| formula | space group | system | method | remark | workfunction [eV] |
|---|---|---|---|---|---|
| lithium iron arsenide (100) | P4/nmm | 7.5 Å film | r²SCAN+rVV10 | doubtful | 4.23 |